First-principles data

Compound  Symmetry  Case  Theory  E_form [eV atom⁻¹]
monoclinic ordered InSe0.75S0.25  C2/m, no. 12  2D form, layer number N = 1  PBEsol+D3  -0.47
perovskite calcium zirconium sulfide  Pnma, no. 62  -  PBE  -1.76